Computed values

[PBEsol] ordered Ba₀.₅Sr₀.₅TiO₃ (No. 107), +5.4% [100]/[001] shear strain (remark: doubtful: the cells may differ in a second way, such as a distortion that only some of them made, so their differences needn't come from the stated change): mean distance to the nearest neighbour = 2.046 Å, shortest distance from Ba to its first shell of neighbours = 2.724 Å, longest distance from Ba to its first shell of neighbours = 2.920 Å